Simulation summary

HSE06 on r2SCAN geometries gives an O atom (bonded to 1 In and 3 Zn; 3.77 Å from the defect) at interstitial H (charge -1; as a hydroxyl; nearest metals Zn at 2.5 Å, In at 2.8 Å, Zn at 2.9 Å, Zn at 3.1 Å and In at 3.1 Å) in amorphous oxide of In and Zn in the atomic ratio 1:2 (remark: such values missed their lab check; a learned potential made the glass; it may ionize in a larger cell; metals trap two of the electrons, and in HSE06 such forms are almost never as stable as charge +1) a ¹⁷O quadrupole coupling C_Q (eQV_zz/h) of 1.28 MHz.
DFT (r2SCAN) predicts that an O atom (bonded to 2 In and 2 Zn; 3.11 Å from the defect) at interstitial H (charge -1; as H on metal; nearest metals In at 1.9 Å, In at 2.1 Å, Ga at 2.3 Å, Ga at 2.6 Å and In at 2.8 Å) in In-Ga-Zn oxide (amorphous, 10:1:1 metal atomic ratio) (remark: such values missed their lab check; a learned potential made the glass; usually not the lowest form at this charge; the sign means little, as η is near 1) has a ¹⁷O quadrupole coupling C_Q (eQV_zz/h) of 2.93 MHz and an electric field gradient asymmetry parameter of 0.95.
HSE06 on r2SCAN geometries predicts that an O atom (bonded to 2 In and 2 Ga at 1.90 to 2.30 Å) in amorphous oxide of In and Ga in the atomic ratio 2:1 (defect-free, melt-quenched sample 4) (remark: such values missed their lab check; a learned potential made the glass) has a ¹⁷O quadrupole coupling C_Q (eQV_zz/h) of 2.90 MHz.
HSE06 on r2SCAN geometries gives an O atom (bonded to 2 In and 2 Zn at 1.97 to 2.24 Å) in amorphous In-Zn oxide (In:Zn = 1:1) (defect-free, quenched sample 6) (remark: such values missed their lab check; a learned potential made the glass) a ¹⁷O quadrupole coupling C_Q (eQV_zz/h) of 3.41 MHz.
LAK on r2SCAN geometries predicts that an O atom (bonded to 3 Ga; 2.58 Å from the defect) at an O vacancy (charge +2; the missing O was bonded to 3 Ga; nearest metals Ga at 2.2 Å, Ga at 2.5 Å, Ga at 2.5 Å, Ga at 3.0 Å and Ga at 3.6 Å) in a-Ga₂O₃ (remark: such values missed their lab check; a learned potential made the glass) has a ¹⁷O quadrupole coupling C_Q (eQV_zz/h) of 5.49 MHz.
LAK on r2SCAN geometries predicts that an O atom (bonded to 3 In and 1 Zn; 2.42 Å from the defect) at an O vacancy holding two H (charge +2; as one H on metal and a hydroxyl; the missing O was bonded to 3 In; nearest metals In at 1.9 Å, In at 2.2 Å, In at 2.7 Å, In at 3.1 Å and In at 3.3 Å) in amorphous oxide of In and Zn in the atomic ratio 5:1 (remark: such values missed their lab check; a learned potential made the glass) has a ¹⁷O quadrupole coupling C_Q (eQV_zz/h) of 3.41 MHz.
HSE06 on r2SCAN geometries gives an O atom (bonded to 3 In; 3.96 Å from the defect) at interstitial H (charge -1; as H on metal; nearest metals Zn at 1.7 Å, In at 2.0 Å, Zn at 2.8 Å, In at 3.3 Å and Zn at 3.4 Å) in In-Ga-Zn oxide (amorphous, 1:1:4 metal atomic ratio) (remark: such values missed their lab check; a learned potential made the glass; usually not the lowest form at this charge) a ¹⁷O quadrupole coupling C_Q (eQV_zz/h) of 4.06 MHz.
LAK on r2SCAN geometries predicts that an O atom (bonded to 3 Ga; 2.70 Å from the defect) at an O vacancy with one H 2.6 Å away (charge -1; as H on metal; the missing O was bonded to 3 Ga; the metals nearest to the vacant site are Ga at 1.4 Å, Ga at 1.6 Å, Ga at 2.2 Å, Ga at 3.4 Å and Zn at 3.4 Å) in amorphous Ga-Zn oxide (Ga:Zn = 2:1) (remark: such values missed their lab check; a learned potential made the glass; metals trap two of the electrons) has a ¹⁷O quadrupole coupling C_Q (eQV_zz/h) of 4.55 MHz.
LAK on r2SCAN geometries predicts that an O atom (bonded to 1 In and 2 Ga; 2.88 Å from the defect) at an O vacancy holding one H (charge -1; as H on metal; the missing O was bonded to 1 In, 1 Ga and 1 Zn; nearest metals Ga at 1.5 Å, In at 1.8 Å, Zn at 2.1 Å, In at 3.6 Å and In at 3.6 Å) in In-Ga-Zn oxide (amorphous, 2:1:1 metal atomic ratio) (remark: such values missed their lab check; a learned potential made the glass; it may ionize in a larger cell; metals trap two of the electrons, and in HSE06 such forms are almost never as stable as charge +1) has a ¹⁷O quadrupole coupling C_Q (eQV_zz/h) of 4.75 MHz.
HSE06 on r2SCAN geometries gives an O atom (bonded to 1 In and 2 Ga; 3.29 Å from the defect) at interstitial H (charge -1; as a hydroxyl; nearest metals In at 2.6 Å, In at 2.6 Å, Ga at 2.7 Å, In at 2.7 Å and Ga at 3.0 Å) in amorphous In-Ga-Zn oxide (In:Ga:Zn = 3:2:1) (remark: such values missed their lab check; a learned potential made the glass; it may ionize in a larger cell; metals trap two of the electrons, and in HSE06 such forms are almost never as stable as charge +1) a ¹⁷O quadrupole coupling C_Q (eQV_zz/h) of 5.20 MHz.
DFT (r2SCAN) gives an O atom (bonded to 1 In and 3 Zn; 2.47 Å from the defect) at an O vacancy holding one H (charge +1; as H on metal; the missing O was bonded to 1 Ga and 2 Zn; nearest metals Ga at 1.8 Å, Zn at 1.9 Å, Zn at 2.1 Å, Zn at 2.9 Å and Ga at 3.3 Å) in In-Ga-Zn oxide (amorphous, 2:1:3 metal atomic ratio) (remark: such values missed their lab check; a learned potential made the glass) a ¹⁷O quadrupole coupling C_Q (eQV_zz/h) of 1.63 MHz and an electric field gradient asymmetry parameter of 0.89.
DFT (r2SCAN) predicts that an O atom (bonded to 1 In and 2 Ga at 1.87 to 2.17 Å) in In-Ga-Zn oxide (amorphous, 2:3:1 metal atomic ratio) (defect-free, melt-quenched sample 4) (remark: such values missed their lab check; a learned potential made the glass) has a ¹⁷O quadrupole coupling C_Q (eQV_zz/h) of 4.54 MHz and an electric field gradient asymmetry parameter of 0.10.
DFT (r2SCAN) gives an O atom (bonded to 1 In and 2 Zn at 1.90 to 2.09 Å) in In-Ga-Zn oxide (amorphous, 5:1:6 metal atomic ratio) (defect-free, melt-quenched sample 6) (remark: such values missed their lab check; a learned potential made the glass) a ¹⁷O quadrupole coupling C_Q (eQV_zz/h) of -3.18 MHz and an electric field gradient asymmetry parameter of 0.73.
LAK on r2SCAN geometries predicts that an O atom (bonded to 2 Ga and 1 Zn; 3.53 Å from the defect) at an O vacancy (charge +2; the missing O was bonded to 1 In and 2 Zn; nearest metals Zn at 2.0 Å, In at 2.2 Å, Zn at 2.4 Å, Ga at 2.7 Å and Ga at 2.7 Å) in amorphous InGaZnO4 (remark: such values missed their lab check; a learned potential made the glass) has a ¹⁷O quadrupole coupling C_Q (eQV_zz/h) of 6.09 MHz.
HSE06 on r2SCAN geometries gives an O atom (bonded to 1 In and 2 Ga at 1.87 to 2.16 Å) in amorphous oxide of In and Ga in the atomic ratio 1:2 (defect-free, melt-quenched sample 8) (remark: such values missed their lab check; a learned potential made the glass) a ¹⁷O quadrupole coupling C_Q (eQV_zz/h) of 5.14 MHz.
DFT (r2SCAN) gives an O atom (bonded to 2 Ga and 1 Zn at 1.82 to 2.06 Å) (the higher in coupling of 2 such) in amorphous oxide of Ga and Zn in the atomic ratio 5:1 (defect-free, melt-quenched sample 4) (remark: such values missed their lab check; a learned potential made the glass) a ¹⁷O quadrupole coupling C_Q (eQV_zz/h) of 4.52 MHz and an electric field gradient asymmetry parameter of 0.29.